Simulation summary

Crystal & Case & Method & Shortest interfacial I–Rh bond, adsorbate I to surface Rh [Å] \\
\hline
atomic I adsorbed on Rh(111) precovered with 1.9 (MeCp) per nm² & slab cell with a surface area of 1.57 nm² & rev-vdW-DF2 & 2.70 \\